DFT results

Calculations on CdFe2Br8 [No. 12] with r2SCAN+U+rVV10 yield a mean atomic volume of 31 Å3/atom.

Calculations on Sc2Ir5GeSi2 [No. 127] with r2SCAN meta-GGA yield a free-carrier plasma energy without interband screening of 4.78 eV, a minimum Drude plasma frequency over polarization directions of 2.25 eV, a lowest plasmon energy of 20.22 eV, a solar absorptance of an opaque sample of 45 %, a T_lum (film thickness 10 nm) of 26 % and a hyperbolic window width of 0.34 eV.

With r2SCAN meta-GGA, we obtain for Y3InS6 [No. 58] an E above hull of 12 meV per atom, a crystal binding energy relative to isolated atoms of 5.24 eV atom⁻¹ and a density of 4.45 g/cm³.

With r2SCAN meta-GGA, we obtain for FeSeS [No. 198] a shear modulus of 123 GPa, a modulus of elasticity in tension of 285 GPa, a Poisson ratio of 0.16, a density of 6.35 g/cm³, a bulk modulus under hydrostatic loading of 138 GPa and a universal anisotropy index A^U of 0.23.

Calculations on ScAuGa2 [No. 63] with r2SCAN meta-GGA yield a DOS(EF) (with SOC) of 0.40 per eV per atom.

Calculations on Ba3SiO3(PO4)(OH) [C2] with r2SCAN meta-GGA yield a main component Vzz of the EFG tensor at P of -0.70 ×10²¹ V/m² and an EFG asymmetry (P) of 1.

Calculations on Y2Mg5 [No. 72] with r2SCAN meta-GGA yield a computed band gap of 0.0 eV.

With r2SCAN shifted to the HSE06 gap, we obtain for SrCa3IrO6 [No. 5] a computed absorption threshold measured from the band-gap energy of 0.02 eV, a direct-transition absorption onset at α = 10 × 10⁴ cm⁻¹ of 1.67 eV, a direct-transition absorption coefficient α(589 nm) of 5.5 per μm and a photovoltaic efficiency limit of a 0.5 μm film from direct optical transitions of 24.8 %.

With r2SCAN+rVV10, we obtain for BaPbMgBr6 [No. 163] a main component Vzz of the EFG tensor at Mg of -0.064 ×10²¹ V/m², an EFG asymmetry (Mg) of 0.00, a Mg quadrupolar coupling constant CQ (absolute value) of 0.307 MHz, a highest nuclear quadrupole resonance frequency of magnesium of 0.092 MHz, a main component Vzz of the EFG tensor at Br of -12.9 ×10²¹ V/m² and an EFG asymmetry (Br) of 0.08.

With r2SCAN meta-GGA, we obtain for CrFeIr [No. 187] an E_form of -0.1 eV atom⁻¹.

Calculations on Ca3AuIn3Sn2 [P-62m] with r2SCAN meta-GGA yield a dip position in the reflection spectrum of 450 nm and a reflectance at the dip of 53 %.

With r2SCAN meta-GGA, we obtain for Ca4Ag3Sn [No. 25] an avg. Bader charge (Ca) of 1.35 e, an avg. Bader charge (Ag) of -1.30 e and an avg. Bader charge (Sn) of -1.51 e.